Calculated properties

Formula & Symmetry & System & Method & Remark & Result \\
\hline
cubic BAs & F-43m & As on B's site next to interstitial H, charge 0, C3v symmetry, local vibrational mode: the 2nd highest of 2, a bend or wag of H across its bond to As, 2-fold degenerate & PBEsol at r2SCAN's lattice & - & harmonic mode frequency ω (64-site supercell, Brillouin zone sampled at one point) 937 cm^-1 \\
amorphous mixed oxide of indium, gallium and zinc in the atomic proportions 1:3:2 & - & Ga atom (bonded to 4 O at 1.80 to 1.87 Å), quenched sample no. 8, free of defects & r2SCAN with semicore states & such values missed their lab check; a learned potential made the glass & ⁷¹Ga NMR quadrupolar coupling parameter C_Q -16.5 MHz \\
subsurface interstitial F under the Al-terminated NiAl(100) surface & - & 1.5 F atoms/nm², most stable site up to 2.15 Å deep & rev-vdW-DF2 & - & F z-coordinate relative to the top atoms of the clean slab (positive towards vacuum) -2.03 Å; d$_{min}$(F–Al) 1.87 Å; d$_{min}$(F–Ni) 2.16 Å; net Bader charge of F -1.03 e \\
amorphous mixed oxide of indium, gallium and zinc in the atomic proportions 5:1:6 & - & H atom (neighbours Zn at 1.65 Å (which has 3 O), In at 1.88 Å (5 O); nearest O at 2.44 and 2.66 Å) at an O vacancy with one H 2.7 Å away (charge 0; as H on metal; the missing O was bonded to 1 In and 3 Zn; the metals nearest to the vacant site are Zn at 1.9 Å, Zn at 2.0 Å, In at 2.2 Å, Zn at 2.2 Å and Zn at 3.1 Å) & HSE06 on r2SCAN geometries & not checked against measurements; a learned potential made the glass; it may ionize in a larger cell; this form is never the stable one in HSE06 & ¹H a$_{iso}$ 23.8 MHz; ¹H A-tensor principal value (smallest by absolute value) 21.7 MHz; principal hyperfine parameter A$_{ii}$ of ¹H (second largest in magnitude) 22.1 MHz; largest-magnitude principal value of the ¹H hyperfine tensor 27.6 MHz \\
m-hafnium dioxide & - & (Lu$_{Hf}$ + Cu$_{i}$) complex, charge -1, spin 1/2, about C1 symmetry, nucleus: Hf with 7 O at 2.07 to 2.28 Å and 1 Cu at 2.69 Å, 2.69 Å from the atom with the most spin & r2SCAN on HSE06 geometries & this charge is never the stable one & ∫(ρ↑ − ρ↓) dV over the atom's Voronoi cell 0.091 electrons \\
hexagonal Ru (ruthenium metal) & P6$_{3}$/mmc & adsorbed Si* on the (0001) facet, A step (close-packed, square microfacet) of the unreconstructed stepped (01-19) surface, 10.5 Å mean terrace width, A/B steps alternating, 1 Si every 8.1 Å along the step & RPBE on rescaled PBEsol geometries & the same calculation in r2SCAN+rVV10 missed its lab check & energy gain on moving from the preferred terrace site to the preferred step site (positive if more stable at the step) 1.05 eV; ΔE$_{step}$ per unit step length (Si, terrace → step) -128 meV/Å; log10 enrichment factor of the preferred step site over the preferred terrace site from dilute-limit Boltzmann statistics at 25 °C 17.7; log10 enrichment factor of the preferred step site over the preferred terrace site from dilute-limit Boltzmann statistics at 200 °C 11.1; log10 enrichment factor of the preferred step site over the preferred terrace site from dilute-limit Boltzmann statistics at 400 °C 7.8 \\
cubic ordered In$_{0.25}$Al$_{0.75}$P & P-43m & Pd$_{In}$ center, chemically ordered alloy & r2SCAN with HSE06 band edges & a charge may not be stable & most positive stable charge state 2 e \\
Si$_{3}$Ge:Be (P-4m2, [Be] = 7.5×10²⁰ cm⁻³, 2.08% of Si sites) & - & ordered alloy, charge-neutral dopants repeated periodically, Si_2Ge_2-coordinated site, cell at the pristine-host r2SCAN lattice, site symmetry mm2 (C2v), spin-orbit omitted & HSE06 on r2SCAN geometries & this method missed its lab check; another form is close in energy, and other methods may prefer it & hole conductivity effective mass 0.387 m_0; Drude plasma frequency 2.32 eV \\
H-terminated Ge(111) (one H per surface Ge atom) & - & etch step (*Ge)SiH2F → *GeH + SiHF(g) (SiHF leaving), A$_{cell}$ = 1.25 nm² & r2SCAN+rVV10 & this method missed its lab check on barriers; the products lie above the transition state; the saddle covers only part of the step & E$_{a}$ 1.95 eV; ΔE$_{overall}$ (maximum of later-state minus earlier-state energy, incl. desorption) 2.69 eV \\
a-In-Ga-O (cation ratio In:Ga = 2:1) & - & O atom (neighbours Ga at 1.86 Å (which has 4 O), Ga at 2.08 Å (4 O), In at 2.13 Å (5 O), In at 2.47 Å (6 O); 2.46 Å from the defect) at an O vacancy (charge 0; the missing O was bonded to 1 In and 2 Ga; nearest metals In at 1.8 Å, Ga at 1.8 Å, Ga at 2.7 Å, Ga at 3.0 Å and In at 3.6 Å), 1 eV broadening, energies calibrated against the measured ZnO peak & LAK with a full core hole on r2SCAN geometries & such values missed their lab check; a learned potential made the glass; the structure isn't a minimum in HSE06; it may ionize in a larger cell & oxygen K-edge photoabsorption onset (defined by σ reaching 0.25 Mb) 531.47 eV; absorption-weighted mean photon energy ⟨E⟩ at the O K edge from 528 to 548 eV 538.40 eV; O K-edge NEXAFS peak position (1st of 3) 533.4 eV; O K-edge XAS peak position (peak 2 of 3) 535.7 eV; O K-edge XANES peak position (peak 3 of 3) 538.2 eV \\
reaction AlH(acac)* → AlH* + acac* on Al/Cu-terminated θ-CuAl2(101) & - & acac: acetylacetonate & harmonic transition-state theory on optB88-vdW//rev-vdW-DF2 & the same calculation in rev-vdW-DF2 missed its lab check on barriers & base-10 logarithm of the forward reaction rate constant in s⁻¹ at 200 °C 0.5; base-10 logarithm of the forward reaction rate constant in s⁻¹ at 300 °C 3.1; base-10 logarithm of the forward reaction rate constant in s⁻¹ at 400 °C 4.9; log₁₀(k_−1/s⁻¹), reverse step, per site with θ = 1 for each reacting adsorbate, T = 300 °C 8.7 \\
amorphous mixed oxide of indium, gallium and zinc in the atomic proportions 1:3:6 & - & Zn atom (with a share of the trapped electrons; neighbours O at 1.92, 2.01 and 2.16 Å; nearest metal Zn at 2.43 Å; 1.52 Å from the defect) at an O vacancy (charge 0; the missing O was bonded to 1 Ga and 3 Zn; nearest metals Zn at 1.5 Å, Ga at 2.2 Å, Zn at 2.4 Å, Zn at 2.6 Å and Ga at 3.1 Å) & r²SCAN & such values missed their lab check; a learned potential made the glass; it may ionize in a larger cell & ⁶⁷Zn C_Q 30.7 MHz; η (EFG) 0.46 \\
c-BN:Ge (F-43m) with Ge_N on 1.56% of N sites, 1.3×10²¹ cm⁻³ & - & neutral dopant in a 3m configuration, repeated periodically, cell clamped at the dopant-free r2SCAN lattice, SO coupling ignored & LAK on r2SCAN geometries & not checked against measurements; another form is close in energy, and other methods may prefer it & Ge-projected weight of the conduction-band edge 2.0 %; E$_{c}$(minority spin) − E$_{c}$(majority spin) 0.023 eV \\
amorphous InGaZnO$_{4}$ bearing 6.9 OH groups per square nanometer & - & O atom (in BClHO; bonded to H and B; donating an H bond to O) of the adsorbed product of the step O-BCl2* + H2O → O-BCl(OH)* + HCl (earlier: BCl3 binds at O-H and loses Cl as HCl), surface coverage 0.86 nm⁻² & HSE06 ΔSCF on r2SCAN+rVV10 geometries & not checked against measurements; one small patch, and a learned potential made the glass; the surface is metastable, as it has a lower form; the product may have lower forms & E$_{B}$(O 1s) − E$_{B}$(O 1s of O bonded to 2 H in gas-phase H$_{2}$O) -3.06 eV \\
α-cristobalite SiO2(101) with 4.9 single silanols per nm² & - & O atom (in C2H6GaO3; bonded to 2 O) of the adsorbed product of the step O-GaMe2* + O3 → O-GaMe(OOOMe)* (earlier: GaMe3 binds at O-H and loses Me as CH4), coverage 0.61 per nm² & r2SCAN ΔSCF on r2SCAN+rVV10 geometries & its lab check passed, but had no case like this; the product may have lower forms; less sure, as electrons probably drifted into a level that the hole pulls down & E$_{B}$(O 1s) (adsorbate-free surface E$_{vac}$ = 0, calibrated to one experimental line) 540.09 eV; E$_{B}$(O 1s) − E$_{B}$(substrate O 1s) 2.12 eV; final-state contribution to the O 1s core-level shift relative to the substrate peak -0.37 eV \\
adsorbate-free (111) surface of CoSi$_{2}$ with Si/Co/Si as its top three atomic layers & - & surface Co atom (bonded to 7 Si, and to Si of the adsorbate; 0.5 Å below the adsorbate-free surface's top heavy atom) beside intact adsorbed SiH3, surface coverage 0.91 nm⁻² & RPBE ΔSCF on r2SCAN+rVV10 geometries & its lab check passed, but had no case like this; its calibration, in a metal, may not carry over & Co 2p3/2 core-level binding energy (CLBE, Fermi-level reference, aligned to one measured peak) 778.76 eV \\
polar orthorhombic (Pca21) Hf0.5Zr0.5O2 with Sc on 3.12% of the cation sites and F on 1.56% of the anion sites & - & stress-free, one quasi-random Zr16Hf15ScO63F cell, uniform polarization reversal through the tetragonal structure & r2SCAN+rVV10 & not checked against measurements & ΔE$_{sw}$ (switching barrier) 63.7 meV per formula unit; ΔE(reversed − initial), same dopant site occupancy 4.9 meV per formula unit; half the switched polarization along c 52.5 μC/cm2 \\
cubic AlSb (aluminum antimonide) & F-43m & Sb-site Te at the 30° Al-core Shockley partial, Burgers vector 1/6⟨112⟩, line along ⟨110⟩, glide plane (111), core structure: glide set, with its core atoms paired along the line, one defect per 17.5 Å of line & r²SCAN & this method missed its lab check in Si; includes the potential of a charged line, which depends on the cell & binding energy to the dislocation (positive = attractive) at a Fermi level 0.14 eV above the VBM 0.34 eV; binding energy to the dislocation (positive = attractive) at a Fermi level 1 eV above the VBM 0.34 eV \\
4H-silicon carbide & - & Mn$_{Si}$ center, 4H, Si(k) site, charge state -1, 4 unpaired electrons, free-carrier scattering neglected, directionally averaged & PBEsol (partly with r2SCAN force constants) + T-matrix and Boltzmann transport & the same calculation in r2SCAN missed its lab check on dopants that give free carriers; the defect's scattering is probably a little low; leaves out scattering by the defect's spin or reorientation; rough, as it's largely extrapolated to long waves; rough, as its electronic state depends on the k-points; rough, as an atom is too loosely held to be harmonic; sensitive to a small gap between the defect's levels & k$_{L}$ (300 K, defect conc. 1e21 cm⁻³) 17.0 W/(m K) \\
α-aluminium oxide & R-3c & (Ge$_{Al}$ + Si$_{Al}$) complex, charge -1, spin 1/2, about C3 symmetry, nucleus: Al with 6 O at 1.81 to 1.99 Å, 4.09 Å from the atom with the most spin, mean of 3 alike & HSE & this charge is never the stable one & ²⁷Al nuclear quadrupole coupling constant (NQCC) -4.77 MHz; quadrupole asymmetry parameter 0.56; ∫(ρ↑ − ρ↓) dV over the atom's Voronoi cell 0.001 electrons \\
bare Ir(111) & - & reaction WF6 → WF5* + F* (dissociative adsorption), 1.02 nm² cell & rev-vdW-DF2//r2SCAN+rVV10 & not checked against measurements & adsorption energy of the reactant before it reacts (negative values mean binding) -0.25 eV; reaction energy with the separated reactants as the zero of energy, to the product 0.48 eV; energy of reaction from isolated reactants to product, at the best site identified 0.38 eV \\
fluorinated silica glass (SiOF) at 7 at.% F (simulated as Si$_{36}$F$_{8}$O$_{68}$) & - & reaction Si-F + H2S → Si-SH + HF of one molecule with one Si-F bond, at one 1.58 Å bond picked for a low transition state and for a low product, with the attacked Si bonded to 1 F and 3 O, and the leaving F to 1 Si & r2SCAN+rVV10 & this method missed its lab check on reaction energies; the glass is a bond-switching model & reaction free energy ΔG (T = 25 °C, p = 1 bar for each gas, byproduct desorbed into the gas) 0.86 eV; reaction free energy ΔG (T = 400 °C, p = 1 bar for each gas, byproduct desorbed into the gas) 0.87 eV; reaction free energy ΔG (T = 900 °C, p = 1 bar for each gas, byproduct desorbed into the gas) 0.87 eV \\
Si & Fd-3m & Sb on Si's site at the Frank partial of vacancy type, Burgers vector 1/3⟨111⟩, line along ⟨110⟩, fault plane (111), core structure: 5/7 ring, with every atom fourfold, one defect per 15.4 Å of line & dielectric-dependent r2SCAN hybrid on r2SCAN geometries & the same calculation in r2SCAN missed its lab check & defect–dislocation binding energy for q = +1, positive for attraction 0.48 eV \\
amorphous In-Zn oxide (In:Zn = 1:2) & - & 14 O atoms (those within 4 Å of the defect) at an O vacancy holding one H (charge +1; as H on metal; the missing O was bonded to 5 Zn; nearest metals Zn at 1.9 Å, Zn at 2.0 Å, Zn at 2.1 Å, Zn at 2.4 Å and Zn at 2.5 Å) & r²SCAN & not checked against measurements; a learned potential made the glass; without the cell's charged background, about 0.2 eV higher per unit of positive charge & average defect-induced change in the initial-state O 1s binding energy of the same atoms -0.03 eV \\